DFT results

Task: estimate the r²SCAN result for Ti₅In₄ (I4/mmm) (+6.75% shear strain between [100] and [001]).
Answer: calculated bandgap 0.00 eV

Q: What does r²SCAN give for K₂CrAs₂O₈ (Pba2)?
A: The largest atomic spin magnetic moment is 2.000 μ_B.